crystal  space group  case  theory  net spin moment of the cell [μB]  largest spin moment on one atom [μB]
V2NbMoS8  Imm2  cadmium on the vanadium site (Cd_{V}), sublattice concentration 1/4  HSE06+D3(BJ)  2.898  1.127